{"formula": "Pt5CuIn4", "sg": "Pmm2, No. 25", "xc": "BEEF-vdW", "heat of formation [eV/atom]": -0.40}
{"formula": "Ti3TaC4", "sg": "P4/mmm, No. 123", "xc": "r²SCAN", "heat of formation [eV/atom]": -0.95}
{"formula": "AuTaWTe5", "sg": "C2/m", "xc": "r²SCAN+rVV10", "heat of formation [eV/atom]": -0.13}
{"formula": "Cr2NiIn", "sg": "C2/m, No. 12", "xc": "r²SCAN", "heat of formation [eV/atom]": -0.01}
{"formula": "As7TeO20", "sg": "C2, No. 5", "xc": "r²SCAN", "heat of formation [eV/atom]": -1.14}
{"formula": "AlTiNS2", "sg": "Pm, No. 6", "xc": "r²SCAN+rVV10", "heat of formation [eV/atom]": -1.50}
{"formula": "BaTa3Zn5", "sg": "P-3m1, No. 164", "xc": "r²SCAN", "heat of formation [eV/atom]": -0.13}
{"formula": "Zn2AlO2(AsO4)", "sg": "Pma2, No. 28", "xc": "r²SCAN+rVV10", "heat of formation [eV/atom]": -2.02}
{"formula": "PdB", "sg": "P21/m", "xc": "r²SCAN", "heat of formation [eV/atom]": -0.15}
{"formula": "Tl4Os3TaO12", "sg": "C2, No. 5", "xc": "r²SCAN+rVV10", "heat of formation [eV/atom]": -1.43}
{"formula": "Nb8C", "sg": "P21/m, No. 11", "xc": "r²SCAN", "heat of formation [eV/atom]": -0.17}
{"formula": "TlInAs2", "sg": "Cmmm", "xc": "r²SCAN+rVV10", "heat of formation [eV/atom]": -0.06}
{"formula": "calcium dihydride", "sg": "Fm-3m, No. 225", "xc": "r²SCAN", "heat of formation [eV/atom]": -0.65, "expt.": "CaH2 (Pnma): formation enthalpy -189 kJ/mol, or -0.653 eV/atom (298.15 K)"}
{"formula": "YAuF6", "sg": "P422, No. 89", "xc": "r²SCAN", "heat of formation [eV/atom]": -2.74}
{"formula": "Y3Rh2Ge", "sg": "Immm", "xc": "r²SCAN", "heat of formation [eV/atom]": -0.82}
{"formula": "V3MnFe2", "sg": "P4/mmm, No. 123", "xc": "r²SCAN", "heat of formation [eV/atom]": -0.12}